First-principles data

V_O with 2 N substituting for 2 adjacent O, near the amorphous La2O3/amorphous SiO2 interface, within non-crystalline La2O3, 0.5 Å from interface no. 1 by DFT (r2SCAN) (remark: one site in one model; a metastable level in HSE06; involves a charge at which the stack's own anions bond to each other; the same calculation in HSE06 missed its lab check) → +2/+1 CTL referenced to the VBM of amorphous La2O3 0.83 eV